Computed values

free-standing SnO2(110) thin film (rutile, P42/mnm, 4 cation layers), 2×1 supercell, 2 NH3 adsorbed on each surface per 43 Å² cell | r2SCAN+rVV10 (remark: not checked against measurements) | surface stress along the cell's 6.40 Å edge (positive if tensile): 0.30 N/m | surface stress perpendicular to the cell's 6.40 Å edge (positive if tensile): -0.46 N/m | magnitude of the shear surface stress along the cell's 6.40 Å edge: 0.11 N/m